Calculated properties

gas-phase dissociative ionization e⁻ + RuEt(CO) → RuEt + CO⁺ + 2 e⁻ / r2SCAN-D4//ωB97X-D3(BJ) (remark: not checked against measurements; a species has a lower, rearranged form) / thermochemical threshold energy at 0 K: 16.53 eV
gas-phase ion-pair formation e⁻ + Mg(iPr)Cl → Mg(iPr)⁺ + Cl⁻ + e⁻ / r2SCAN-D4//ωB97X-D3(BJ) (remark: not checked against measurements) / thermochemical threshold energy at 0 K: 7.58 eV
gas-phase ion-pair formation e⁻ + SiH2(OSiMe3) → SiH2⁻ + OSiMe3⁺ (rearranged) + e⁻ / r2SCAN-D4//ωB97X-D3(BJ) (remark: not checked against measurements) / thermochemical threshold energy at 0 K: 9.40 eV
gas-phase dissociative electron attachment e⁻ + MeCHO → CH3CO + H⁻, parent molecule: acetaldehyde / r2SCAN-D4//ωB97X-D3(BJ) (remark: not checked against measurements) / thermochemical threshold energy at 0 K: 2.93 eV
the gas-phase dissociative ionization e⁻ + Fe(CO)3(OH2) → Fe(CO)2(OH2) + CO⁺ + 2 e⁻ / r2SCAN-D4//ωB97X-D3(BJ) (remark: not checked against measurements) / thermochemical threshold energy at 0 K: 15.61 eV
AsCl(SH) + Cl⁺ + 2e⁻ channel in the electron ionization of gas-phase AsCl₂(SH) / B2GP-PLYP-D3(BJ)//ωB97X-D3(BJ) (remark: not checked against measurements) / thermochemical threshold energy at 0 K: 15.97 eV
the gas-phase dissociative ionization e⁻ + Ta(SiMe3)Cl4 → TaCl4⁺ + SiMe3 + 2 e⁻ / ωB97M-V//ωB97X-D3(BJ) (remark: not checked against measurements) / thermochemical threshold energy at 0 K: 9.35 eV
dissociative (e,2e) ionization of gas-phase Ir(PH₃) to Ir⁺ and neutral PH₃ / PBE0-D3(BJ)//ωB97X-D3(BJ) (remark: not checked against measurements; a ground state's spin is unsure) / thermochemical threshold energy at 0 K: 10.96 eV
the gas-phase ion-pair formation e⁻ + TiF4(C2H4) → TiF3(C2H4)⁺ + F⁻ + e⁻ / r2SCAN-D4//ωB97X-D3(BJ) (remark: not checked against measurements) / thermochemical threshold energy at 0 K: 9.81 eV
the gas-phase dissociative ionization e⁻ + ZnMe2(NMe3) → ZnMe2⁺ + NMe3 + 2 e⁻ / PBE0-D3(BJ)//ωB97X-D3(BJ) (remark: not checked against measurements) / thermochemical threshold energy at 0 K: 9.17 eV
ScFCl + Cl⁻ channel of DEA to gaseous ScFCl₂ / ωB97M-V//ωB97X-D3(BJ) (remark: not checked against measurements) / thermochemical threshold energy at 0 K: 1.59 eV
the gas-phase dissociative ionization e⁻ + C2F3 → CF2C⁺ + F + 2 e⁻, parent molecule: trifluorovinyl radical / PBE0-D3(BJ)//ωB97X-D3(BJ) (remark: not checked against measurements) / thermochemical threshold energy at 0 K: 15.43 eV
gas-phase NH₃⁺ formation via e⁻ + SnF₄(NH₃) → SnF₄ + NH₃⁺ + 2e⁻ / PBE0-D3(BJ)//ωB97X-D3(BJ) (remark: not checked against measurements) / thermochemical threshold energy at 0 K: 11.20 eV
gas-phase dissociative ionization e⁻ + GeMe3(NEtMe) → GeMe2(NEtMe) + CH3⁺ + 2 e⁻ / r2SCAN-D4//ωB97X-D3(BJ) (remark: not checked against measurements) / thermochemical threshold energy at 0 K: 13.10 eV
gas-phase dissociative ionization e⁻ + MoMeF4 → MoMeF3⁺ + F + 2 e⁻ / ωB97M-V//ωB97X-D3(BJ) (remark: not checked against measurements) / thermochemical threshold energy at 0 K: 12.86 eV
O⁻ + WF₄(AsH₃)⁺ ion-pair channel of gas-phase WOF₄(AsH₃) under electron impact / r2SCAN-D4//ωB97X-D3(BJ) (remark: not checked against measurements) / thermochemical threshold energy at 0 K: 13.51 eV
the gas-phase dissociative electron attachment e⁻ + NiCl2(OH2) → NiCl2⁻ + H2O / PBE0-D3(BJ)//ωB97X-D3(BJ) (remark: not checked against measurements) / thermochemical threshold energy at 0 K: -2.10 eV
CBr₂I⁺ + F + 2e⁻ channel in electron ionization of gaseous CFBr₂I / ωB97M-V//ωB97X-D3(BJ) / thermochemical threshold energy at 0 K: 12.11 eV
VO + F⁺ + 2e⁻ channel in the electron ionization of gas-phase VOF / CCSD(T)//ωB97X-D3(BJ) (remark: not checked against measurements; some of this molecule's thresholds have a large triples correction) / thermochemical threshold energy at 0 K: 23.07 eV
gas-phase ion-pair formation e⁻ + Htriaz → (CH3)2CHNN⁻ (as loosely held pieces) + NHiPr⁺ (rearranged) + e⁻, parent molecule: 1,3-diisopropyltriazene / ωB97M-V//ωB97X-D3(BJ) (remark: not checked against measurements) / thermochemical threshold energy at 0 K: 6.10 eV
ionizing electron–InCl₂(OCH₂CF₃) collision in the gas phase that yields the InCl₂ cation, a neutral OCH₂CF₃ fragment and 2 free electrons / PBE0-D3(BJ)//ωB97X-D3(BJ) (remark: not checked against measurements) / thermochemical threshold energy at 0 K: 11.03 eV
gas-phase ion-pair formation e⁻ + PMe2(SMe) → PMe2⁺ + SMe⁻ + e⁻ / ωB97M-V//ωB97X-D3(BJ) (remark: not checked against measurements) / thermochemical threshold energy at 0 K: 8.84 eV
gas-phase dissociative electron attachment e⁻ + LaCl2(OiPr) → LaCl2 + OiPr⁻ / PBE0-D3(BJ)//ωB97X-D3(BJ) (remark: not checked against measurements) / thermochemical threshold energy at 0 K: 3.23 eV
gas-phase dissociative ionization e⁻ + Rh(Me-amd)(C2H4) → Rh(C2H4) + Me-amd⁺ (rearranged) + 2 e⁻, Me-amd: N,N'-dimethylacetamidinato / B2GP-PLYP-D3(BJ)//ωB97X-D3(BJ) (remark: not checked against measurements) / thermochemical threshold energy at 0 K: 11.45 eV
gas-phase dissociative ionization e⁻ + Ni(CO)2(thf) → Ni(CO)(thf)⁺ + CO + 2 e⁻, thf: tetrahydrofuran / PBE0-D3(BJ)//ωB97X-D3(BJ) (remark: not checked against measurements; the double hybrid and the other functionals disagree) / thermochemical threshold energy at 0 K: 7.39 eV
I⁻ + SnBrI⁺ ion-pair channel of gas-phase SnBrI₂ under electron impact / CCSD(T)//ωB97X-D3(BJ) (remark: not checked against measurements) / thermochemical threshold energy at 0 K: 7.01 eV
gas-phase dissociative ionization e⁻ + Hf(OEt)3 → Hf(OEt)2⁺ + OEt + 2 e⁻ / ωB97M-V//ωB97X-D3(BJ) (remark: not checked against measurements; a structure keeps a stray imaginary mode) / thermochemical threshold energy at 0 K: 10.93 eV
gas-phase ion-pair formation e⁻ + CF3CH=CHF → CF3CCHF⁺ (rearranged) + H⁻ + e⁻, parent molecule: (E)-1,3,3,3-tetrafluoropropene / r2SCAN-D4//ωB97X-D3(BJ) (remark: not checked against measurements) / thermochemical threshold energy at 0 K: 11.74 eV
the gas-phase dissociative ionization e⁻ + GaMe2(NEtMe) → GaMe(NEtMe) + CH3⁺ + 2 e⁻ / B2GP-PLYP-D3(BJ)//ωB97X-D3(BJ) (remark: not checked against measurements) / thermochemical threshold energy at 0 K: 13.00 eV
CHCl + Br⁺ + 2e⁻ channel in the electron ionization of gas-phase CHClBr / B2GP-PLYP-D3(BJ)//ωB97X-D3(BJ) (remark: not checked against measurements; a ground state's spin is unsure) / thermochemical threshold energy at 0 K: 14.68 eV
gas-phase dissociative ionization e⁻ + Ru(Me-amd)2 → Ru(Me-amd)⁺ + Me-amd + 2 e⁻, Me-amd: N,N'-dimethylacetamidinato / r2SCAN-D4//ωB97X-D3(BJ) (remark: not checked against measurements) / thermochemical threshold energy at 0 K: 10.07 eV
gas-phase ion-pair formation e⁻ + GeMe2(NH2) → GeMe2⁺ + NH2⁻ + e⁻ / PBE0-D3(BJ)//ωB97X-D3(BJ) (remark: not checked against measurements) / thermochemical threshold energy at 0 K: 9.76 eV